First-principles data

Compound	Space group	System	Theory	Calculated maximum bandgap in the neighbourhood of the Fermi energy [eV]	Calculated highest occupied to lowest unoccupied eigenvalue gap [eV]
Hg2Zn6S5Se3	R3m	neutral S vacancy (VS) (site 2 of 5), 48 atoms per supercell	M06-HF	5.948	5.948